formula, system, method, remark, result
the aqueous cleavage of the Si-O bond of Si(OH)F2-OSiH3 (a cluster model of SiO2) by HF with H3O⁺, "3 further explicit waters, etchant at 1 mol/L, its parts already together, associative path", r2SCAN-D4/SMD//B3LYP-D4, this method missed its lab check, "ΔG of the reactant complex vs. separated reactants (25 °C) 27.1 kJ mol⁻¹; Gibbs free energy of the first transition state (Si-F bond formation and H transfer) relative to the separated reactants at 25 °C 43.7 kJ mol⁻¹; Gibbs free energy at 25 °C of adduct intermediate Int1 referenced to the infinitely separated reactants 23.4 kJ mol⁻¹; free energy of the hydrogen-transfer transition state TS2 with respect to the isolated reactants at 25 °C 29.7 kJ mol⁻¹; ΔG of the second intermediate vs. separated reactants (adduct, 25 °C) 25.4 kJ mol⁻¹; free energy of the third transition state (Si-O bond breaking) with respect to the isolated reactants at 25 °C 33.2 kJ mol⁻¹"
OH⁻-mediated In–N bond scission in the InN model cluster In(OH)₂(H₂O)-NH₂ in water, "3 additional explicit water molecules, 1 M etchant, hydrolysis", ωB97M-V/C-PCM//B3LYP-D4, this method missed its lab check; includes the metal's uptake of water; the metal may hold too few waters, "ΔG of the reactant complex vs. separated reactants (25 °C) -37.2 kJ mol⁻¹; ΔG‡ (In–N cleavage, 25 °C, vs. separated reactants) -14.0 kJ mol⁻¹; ΔGPC relative to isolated reactants (T = 25 °C) -15.2 kJ mol⁻¹"